Formula, Space group, Case, Functional, Remark, Result
2H-MoS2, P6_3/mmc, "interstitial K, each chemical potential set to the energy per atom of the pure element", HSE06, a lower state may be missing; not checked against measurements, formation energy (EF = Eg/2) 1.14 eV; q minimizing the formation energy E_f(q) at EF = Eg/2 above the VBM 1 e; defect formation energy of the +1 charge state for EF at the valence band edge 0.41 eV
amorphous InGaZnO4 with a low mass density of 5.24 g cm⁻³, -, "In atom (bonded to 6 O; 3.95 Å from the defect) at interstitial H (charge -1; as H on metal; nearest metals Ga at 1.6 Å, Zn at 1.7 Å, In at 3.3 Å, Ga at 3.4 Å and In at 3.4 Å)", HSE06 on r²SCAN geometries, "such values missed their lab check, which had only other elements; a learned potential made the glass; usually not the lowest form at this charge", ¹¹⁵In quadrupole coupling C_Q (eQV_zz/h) -343 MHz
gas-phase reaction [Ga(NMe2)]2 → 2 Ga(NMe2), -, -, ωB97M(2)//PBE0-D3(BJ), not checked against measurements, heat of dissociation at 298 K 85.0 kJ mol⁻¹
aqueous cleavage of the Si-Si bond of SiH(OSiH3)2-SiH3 (a cluster model of silicon's native oxide) by HF, -, "explicit solvation by 3 further H2O, 1 mol dm⁻³ etchant, by an associative mechanism", ωB97M-V/SMD//B3LYP-D4, this method missed its lab check, E_elec(PC) rel. to isolated reactants -153.1 kJ mol⁻¹
Si, -, "Cl on a lattice site, q = +1, without phonon-carrier scattering", r²SCAN + T-matrix and Boltzmann transport, "this method missed its lab check on dopants that give free carriers; rough, as its electronic state depends on the k-points; rough, as an atom is too loosely held to be harmonic; its structure depends on the supercell's size", phonon thermal conductivity at room temperature and a defect density of 1 × 10¹⁷ cm⁻³ 163 W/(m·K); 300 K lattice thermal conductivity at a defect density of 1E18 cm-3 155 W/(m·K); phonon contribution to the thermal conductivity at room temperature with 1 × 10¹⁹ defects per cm³ 120 W/(m·K); 300 K lattice thermal conductivity at a defect density of 1E20 cm-3 58.4 W/(m·K)
gaseous GaH(OMe)2, -, name: hydridodimethoxogallium, binary-encounter-Bethe (BEB) theory on Hartree-Fock orbitals with an ωB97M-V threshold, not checked against measurements, 12 eV total electron ionisation (EI) cross-section 0.192 Å²; 15 eV total electron ionisation (EI) cross-section 1.09 Å²; 20 eV total electron ionisation (EI) cross-section 3.30 Å²; 30 eV total electron ionisation (EI) cross-section 6.96 Å²; 50 eV total electron ionisation (EI) cross-section 10.4 Å²; 70 eV total electron ionisation (EI) cross-section 11.5 Å²
amorphous MoO3 with 4.1 OH per nm² (a model of molybdenum's native oxide), -, "(cyclopentadienyl)tris(dimethylamido)hafnium adsorbed, 1.46 nm² cell", transition-state theory on HSE06-D3(BJ)//r²SCAN+rVV10, not checked against measurements; an electron probably moves on adsorption; its electronic state is in doubt; one patch of a glass that a learned potential made, activation energy for molecular desorption from the Arrhenius equation at 250 °C 1.37 eV; log10 k_des (k_des in s⁻¹) for desorption of the intact molecule at 150 °C 4.5; log10 k_des (k_des in s⁻¹) for desorption of the intact molecule at 250 °C 7.6; log10 k_des (k_des in s⁻¹) for desorption of the intact molecule at 350 °C 9.7; log10 k_des (k_des in s⁻¹) for desorption of the intact molecule at 450 °C 11.2
amorphous In-Ga-Zn oxide (In:Ga:Zn = 1:3:2), -, "interstitial H (charge 0; as H on metal; nearest metals Zn at 1.6 Å, Ga at 2.5 Å, Zn at 2.8 Å, Ga at 3.0 Å and In at 3.2 Å)", HSE06 on r²SCAN geometries, not checked against measurements; a learned potential made the glass; the structure isn't a minimum in HSE06; this form is never the stable one in HSE06, "square root of the second central moment of the full EPR spectrum due to In, Ga and H hyperfine interactions 16.7 mT; rms EPR linewidth ΔB_rms (whole pattern, In, Ga and H hyperfine structure, top-contributing nucleus left out) 3.2 mT; spin participation number divided by the number of atoms in the cell (N ≈ 170) 0.034"